Simulation summary

Task: estimate the rev-vdW-DF2 result for SnSi2O6 in C222 (+2.4% biaxial strain in the (001) plane).
Answer: calculated smallest direct gap 3.397 eV

Q: What does PET-OMat-S (machine-learned potential) give for PbMnCdF6 in P312?
A: The volume is 16.9 Å³/atom.

Q: What does PBEsol give for Ti2TaAlIr4Pt8 in Fmm2?
A: The calculated band gap is 0.00 eV.

Q: What does PBE0 give for ordered ZnS0.75Te0.25 in R3m (at 6 GPa)?
A: The calculated smallest direct gap is 2.013 eV.